HSE predicts that C7H4Cl4FGaO (space group P21/m) has a calculated lowest direct bandgap of 3.78 eV and a calculated E_gap with SO coupling of 3.72 eV.

r²SCAN+rVV10 gives C22H16N6O10Zn (space group P-1) an average Bader charge of Zn of 1.37 e, an average Bader charge of C of 0.30 e, an average Bader charge of O of -0.83 e, an average Bader charge of N of -0.60 e and an average Bader charge of H of 0.25 e.

r²SCAN gives BaCaB2O5 (space group P21/c) a CBM effective mass of 0.52 m0.

r²SCAN gives Zr6N (space group P-31m) a shear modulus G of 56.7 GPa, a Young's modulus of 146 GPa, a Poisson's ratio (μ) of 0.28, a density ρ of 6.43 g/cm³, a modulus of hydrostatic compression of 112 GPa and a universal anisotropy index A^U of 0.05.